First-principles data

Formula  Space group  Method  Remark  Result  lab value
cubic vanadium phosphide (VP)  Fm-3m  DFT (PBE)  doubtful  density 4.885 g/cm³; mean distance to the nearest neighbour 2.406 Å; lattice constant a 4.811 Å; mean distance from the P site to its 6 nearest neighbours 2.406 Å  VP (hexagonal, P63/mmc): density 5 g/cm³ (theoretical density)
trigonal TiWAl₂  P3m1  DFT-LDA  -  density of states within about 0.4 eV of the Fermi level 0.868 states/eV per atom  -